Calculations on MgSr₆Ba in Amm2 with r²SCAN yield a Ba magnetic moment of -0.07 Bohr magnetons and a Mg magnetic moment of -0.04 Bohr magnetons.

With r²SCAN, we obtain for TiCr3Ga2C2 in P3m1 a cell volume per atom of 12 A^3/atom.